Si5Sn7 [Pm] by GFN1-xTB (tight binding) (remark: without LO-TO splitting) → highest zone-center phonon frequency 447 cm⁻¹